Simulation summary

PBE run on Pt1 S1 Se3 Sn1 [C2/m], 2D sheet, 2-layer finished: CBM depth below vacuum = 4.99 eV
PBE run on (110)-oriented Mo1 Ni1 Si1 surface [F-43m], t_film = 9.9 Å finished: surface formation energy = 1.74 J/m^2
PBEsol run on Hf3ZrMn8 [P3m1] (remark: doubtful: a missing or small moment may come from starting with too little spin, or none) finished: N(E) within ~0.4 eV of EF = 1.337 states/eV per atom
PBE run on Co2 Ni8 Pd1 Pt1 [Pm] finished: average distance d_avg from Co to the 12 nearest atoms = 2.526 Å
optB88-vdW run on (11-20)-oriented ordered Hf0.5Zr0.5N surface [P-6m2], t_film = 4.7 Å finished: WF = 3.87 eV
r2SCAN run on (0001)-oriented ordered Si0.5Sn0.5 surface [P-6m2], 13.9 Å thick hydrogen-passivated film finished: IP = 4.50 eV
r2SCAN run on Hf2 N2 S1 [P-3m1] finished: a = 3.569 Å, unit cell dimension c = 6.400 Å
mBJ run on As1 Hg1 K1 [P63/mmc], neutral Vac_As defect, simulation box of 24 atoms (remark: doubtful: the moment doesn't fit the electron count, so bands are partly filled on this k-mesh) finished: total magnetization of the cell = 0.778 Bohr magnetons, maximum spin magnetic moment on a single atom = 0.040 Bohr magnetons
r2SCAN run on (100)-oriented As2 Pd2 Sr1 surface [I4/mmm], t_film = 4.4 Å finished: surface formation energy = 0.76 J/m^2
SevenNet-0 (machine-learned potential) run on Al1 C1 In1 O1 [P3m1] (remark: doubtful: the cell and its end members may not have kept one structure) finished: mixing energy relative to In2CO and Al2CO in the P3m1 structure = 192.2 meV/atom
PBE run on Hg1 O3 Re1 [Pm-3m] finished: a = 3.947 Å, crystallographic density Dx = 11.74 g cm⁻³, average nearest-neighbor distance = 2.137 Å, average distance d_avg from Re to the 6 nearest atoms = 1.973 Å
optB88-vdW run on C1 Hf2 N4 Ti3 [R-3m], neutral Vac_N defect (next to 6 Ti), 40-site supercell, all Δμ = 0 relative to the elemental phases (remark: doubtful: it includes the strain energy of another functional's geometry) finished: defect formation energy = 3.16 eV
revPBE run on Ni2CuSn [Ama2], (100) surface, 8.5 Å film finished: N(E) within ~0.2 eV of EF = 0.656 states/eV per atom
MACE-MPA-0 (machine-learned potential) run on B2 NiMn [Pm-3m], (110) surface, 6.2 Å film finished: surface formation energy = 1.65 J/m^2
PBEsol run on ordered In0.5Al0.25Ga0.25As0.75Sb0.25 [Pm], neutral Vac_Sb defect, simulation box of 32 atoms (remark: doubtful) finished: total magnetization of the cell = 0.493 Bohr magnetons, maximum spin magnetic moment on a single atom = 0.071 Bohr magnetons
PBEsol+D3(BJ) run on (110)-oriented chalcopyrite LiInSe2 surface, t_film = 8.4 Å finished: calculated lowest direct band-gap energy E_dir = 1.868 eV [expt.: bulk LiInSe2 (orthorhombic, Pna21): band gap 2.86 eV (direct)]